Calculated properties

According to DFT (PBEsol), tin on a lattice site (SnNb) in niobium metal (remark: this method makes the host too soft in shear; this method missed its lab check) has a slope of the formation energy with tensile biaxial strain in the (110) plane of -16 meV/% and a slope of the formation energy with tensile strain under uniaxial stress along [100] of -10 meV/%.